Within r2SCAN+rVV10, CsSbBr4 (P21/c) is found to have a Vzz(Cs) of -3.50 ×10²¹ V/m², a cesium electric field gradient (EFG) asymmetry parameter of 1, an unsigned quadrupole coupling constant (QCC) of Cs of 0.291 MHz, a highest pure quadrupole resonance frequency of cesium of 0.056 MHz, a Vzz(Sb) of -10.2 ×10²¹ V/m² and an antimony electric field gradient (EFG) asymmetry parameter of 0.62.
Within r²SCAN, IrPtZn6 (Fmmm) is found to have a DOS(EF) (with SOC) of 0.32 per eV per atom and an E_coh with spin-orbit coupling of 2.79 eV atom⁻¹.
Within r2SCAN+rVV10, HgCd3S4 (P-43m) is found to have a ΔE(VB1–VB2) of 0.00 eV.
Sr4PSe2Cl (I4/mmm) was studied in r2SCAN+rVV10, where its effective mass of conduction electrons within the a–b plane equals 0.37 mₑ and its electron effective mass along [001] equals 0.52 mₑ.
CeSi5 (Immm) was studied in r²SCAN, where its ⟨q_Bader⟩(Ce) equals 1.37 e and its ⟨q_Bader⟩(Si) equals -0.27 e.
C10H22N4S2 (P21/c) was studied in r2SCAN+rVV10, where its theoretical bandgap energy equals 4.46 eV.
YIn2GaS6 (C2/c) was studied in r2SCAN+rVV10, where its ∂Eg/∂p equals -67.7 meV/GPa, its theoretical change in band gap per unit volumetric strain equals 2.71 eV, its theoretical hydrostatic deformation potential of the lowest direct gap (dE/d ln V) equals -1.76 eV and its bulk modulus equals 40.0 GPa.
Within r²SCAN, CsHSO4 (cesium hydrogen sulfate) (P21/c) is found to have a ΔE(VB1–VB2) of 0.00 eV.